First-principles data

According to r2SCAN+rVV10, the etch step (*O)2SiF(OH) + HF(g) + H2O(g) → (*O)2SiF2 + H2O(g) + H2O(g) (HF replacing OH, with H2O as the proton's relay) on amorphous SiO2 (4.1 OH/nm²) (initial first coordination shell of one Si: F at 1.59 Å and O at 1.59, 1.61, 1.63 Å, in-plane cell area 1.45 nm²) (remark: one patch of a glass that a learned potential made; one site of one small amorphous model; the reference surface relaxed to a lower form; the saddle covers only part of the step; the surface is metastable, as it has a lower form) has a lower limit of the imaginary vibrational frequency at the transition state of 190 cm⁻¹.
At the r2SCAN+rVV10 level, the reaction O-H* + SiCl4 → O-SiCl3* + HCl (first ligand exchange) on OH/H-terminated Si(100)-(2×1) (one of each per dimer, all OH on the same side of the dimer row) (periodic cell with a 1.18 nm² cross section) (remark: so low a frequency is only rough) shows a lower limit of the transition-state imaginary vibrational frequency of 95 cm⁻¹.